formula, symmetry, case, method, remark, result
V2RhC, P63/mmc, "neutral Rh-on-V antisite, 32-atom cell", DFT (r2SCAN), -, density of states within about 0.4 eV of the Fermi level 0.696 states/eV per atom
Sn₂Ge₅C, P1, -, DFT (PBEsol), -, density of states within about 0.4 eV of the Fermi level 0.095 states/eV per atom
YPdSn, P31m, "substitutional Pt impurity at the Pd site (next to 6 Sn and 3 Y), 1-in-9 replacement", hybrid DFT (HSE06), -, density of states within about 0.4 eV of the Fermi level 0.308 states/eV per atom
Ta₅BGe₃, P6₃/mcm, -, r2SCAN+rVV10+SOC, -, density of states within about 0.4 eV of the Fermi level 0.402 states/eV per atom
Ru5Co, R32, -, DFT-LDA, -, density of states within about 0.4 eV of the Fermi level 0.969 states/eV per atom
HfZrSe₂Te₂, Pm, -, vdW-DF-cx, -, density of states within about 0.4 eV of the Fermi level 0.206 states/eV per atom
BaPtZn, P6₃/mmc, "neutral Zn-site vacancy, supercell size: 24 atoms", r2SCAN+SOC, doubtful, density of states within about 0.4 eV of the Fermi level 0.402 states/eV per atom
β-W-type Nb₃In, -, "substitutional Fe impurity at the Nb site, 1-in-24 replacement", HISS, -, density of states within about 0.4 eV of the Fermi level 0.724 states/eV per atom; spin polarisation near the Fermi level -1.87 %; largest spin moment on one atom 3.473 μB
Ba₂PdZn₄Ge₃, C222, -, hybrid DFT (HSE06), -, density of states within about 0.4 eV of the Fermi level 0.202 states/eV per atom
V₃Cr₅, Im-3m, -, hybrid DFT (HSE06), -, density of states within about 0.4 eV of the Fermi level 0.546 states/eV per atom
PdGeSe₄, P-1, "substitutional As impurity at the Ge site, 1-in-6 replacement", HSE06+D3(BJ), -, density of states within about 0.4 eV of the Fermi level 0.211 states/eV per atom
SrMg2In9, P4/mmm, "Li substituting for Mg, 1 in 8", DFT (r2SCAN), -, density of states within about 0.4 eV of the Fermi level 0.395 states/eV per atom
α-iron disilicide, -, "substitutional Pt impurity at the Si site, Pt doping level: 25%", HSEsol, -, density of states within about 0.4 eV of the Fermi level 0.511 states/eV per atom
HfCu₈In₃, Cm, -, r2SCAN+SOC, -, density of states within about 0.4 eV of the Fermi level 0.261 states/eV per atom
Cr3Si-type Nb₃Si, -, "substitutional Pt impurity at the Nb site, 1-in-24 replacement", HISS, -, density of states within about 0.4 eV of the Fermi level 0.630 states/eV per atom
Mg₂YSnN, P4/mmm, -, DFT-LDA, -, density of states within about 0.4 eV of the Fermi level 0.100 states/eV per atom